DFT results

| Compound | Symmetry | Theory | Remark | ΔH$_{mix}$ relative to Pt$_3$NiSi$_4$ (Pm) and Pt$_3$PdSi$_4$ (Pm) [meV/atom] |
|---|---|---|---|---|
| Pt$_6$NiPdSi$_8$ | No. 8 | RPBE | doubtful: it includes the strain energy of another functional's geometry | 2.060 |